DFT-r2SCAN gives C4RuSc3 (space group Immm) a width of the photon-energy interval showing hyperbolic behaviour of 0.11 eV, a chroma of 1, a lightness index L* of 72, a color coordinate a* of 1, a b* component in CIE L*a*b* color space of 0.0 and a plasma energy (minimum over polarisation directions) of 1.74 eV.
DFT-r2SCAN predicts that CoSc2Zr (space group Cmcm) has a total magnetic moment per atom of 0.00 Bohr magnetons per atom.